Calculated properties

rev-vdW-DF2 gives N<sub>2</sub> adsorbed on NH-precovered Rh(211) with 9.4 NH per nm² (cell cross-section 1.07 nm^2) a q<sub>Bader</sub>(ads) of -0.24 e, a ΔWF on adsorption of 0.15 eV and a highest harmonic vibrational frequency of the adsorbate of 2117 1/cm. rev-vdW-DF2 predicts that CO adsorbed on Mo(110) precovered with 11.6 C per nm² (1.12 nm² cell) (remark: the surface itself rearranges; the layer rearranges into a lower form than its reference; the search may have missed a lower arrangement of the layer; may include a further rebuilding of the surface) has a q<sub>Bader</sub>(ads) of -0.51 e, a ΔWF on adsorption of 0.12 eV and a highest harmonic vibrational frequency of the adsorbate of 1835 1/cm. rev-vdW-DF2 gives NH2NH adsorbed on Ir(111) precovered with 1.9 (Cp) per nm² (1.61 nm² cell) (remark: the layer has a lower arrangement that the search missed) a q<sub>Bader</sub>(ads) of -0.18 e, a ΔWF on adsorption of -0.45 eV and a highest harmonic vibrational frequency of the adsorbate of 3351 1/cm. rev-vdW-DF2 gives CH<sub>3</sub>CHI adsorbed on Ru(0001) precovered with 1.3 dmbd per nm² (1.59 nm² cell, dmbd: 2,3-dimethylbutadiene) a q<sub>Bader</sub>(ads) of -0.07 e, a ΔWF on adsorption of -0.01 eV and a highest harmonic vibrational frequency of the adsorbate of 3025 1/cm.